DFT results

Q: What does OFR2 give for Nb₂TaTiSi₂ in Immm (remark: doubtful: it includes the strain energy of another functional's geometry)?
A: The E_mix (ref. NbTiSi and NbTaSi, both I4/mmm) is -11.90 meV/atom.